DFT results

When a neutral vacancy on the Pt sublattice (V_Pt) (site 3 of 3) in monoclinic Ni1 Pt1 Si2 [Pm] (24-atom cell, from the pure elements) is calculated with r²SCAN, the formation energy is 2.13 eV.

When a two-dimensional crystal of monoclinic ordered InTe0.25Se0.625S0.125 [Pm] (1 layer) is calculated with PBE0@PBE, the ionization potential is 6.66 eV.

We ran PBE+D4 on hexagonal La2O3(0001) surface (18.5 Å film) (remark: doubtful: it includes the strain energy of another functional's geometry) and found that its surface energy is 0.90 J/m².

When Zn substituting for Ni in C15 LaNi2 [Fd-3m] (1 in 16) is calculated with r²SCAN, the density of states within about 0.4 eV of the Fermi level is 0.668 states/eV per atom.

When a two-dimensional crystal of rhombohedral As1 S1 Sb1 Te2 [R3m] (1 layer) is calculated with PBE0@PBE, the ionization potential is 5.33 eV.

When a N atom occupying an O lattice site (N_O) (site 3 of 6) in orthorhombic O5 Ta1 V1 [Pmm2] (5% N) is calculated with LDA+U (remark: doubtful: the moment doesn't fit the electron count, so bands are partly filled on this k-mesh), the calculated widest gap near the Fermi level is 0.547 eV and the calculated gap between filled and empty levels is 0.000 eV.

When a neutral vacancy on the Cu sublattice (V_Cu) (11-fold site) in monoclinic Ag1 Al5 Cu4 [C2/m] (30-atom cell, from the pure elements) is calculated with PBE, the formation energy is 0.84 eV.

When a neutral Ga vacancy (site 1 of 2) in Sc3InGa2N6 [P3m1] (48-atom cell, from the pure elements) is calculated with PBEsol (remark: doubtful), the formation energy is 5.65 eV.